First-principles data

## Ta4N5 (I4/m), Cr on Ta's site
r²SCAN results
net Bader charge of chromium: 1.59 e
magnetic moment on the Cr atom: 2.45 μB
relaxation volume: -2.1 Å^3
d_min(Cr-N): 2.08 angstrom